Calculated properties

bare w-ZnO(10-10), Zr atom (in C6H18N3Zr; bonded to 3 N, and to 2 O of the surface) of the adsorbed product of the step Zr(NMe2)4 → Zr(NMe2)3* + NMe2*, coverage 0.75 per nm² / r2SCAN ΔSCF on r2SCAN+rVV10 geometries (remark: not checked against measurements; the product may have lower forms; less sure for a transition metal in a compound) / core-level Zr 3d5/2 binding-energy shift (relative to Zr bonded to 4 N in gaseous Zr(NMe2)4) 1.34 eV / initial-state part of the Zr 3d5/2 shift (relative to Zr bonded to 4 N in gaseous Zr(NMe2)4) 2.38 eV / final-state (screening) part of the Zr 3d5/2 shift (relative to Zr bonded to 4 N in gaseous Zr(NMe2)4) -1.04 eV
hydroxylated monoclinic ZrO2(-111), with 4.5 bridging OH per nm², surface Zr atom (bonded to 6 O, and to Br of the adsorbate; 1.6 Å below the adsorbate-free surface's top heavy atom) beside intact adsorbed HBr, coverage 0.75 per nm² / PBEsol ΔSCF on r2SCAN+rVV10 geometries (remark: its lab check passed, but had no case like this; at best metastable, as a reacted form is lower; less sure for a transition metal in a compound) / core-level Zr 3d5/2 binding-energy shift (relative to the substrate's own line) -0.20 eV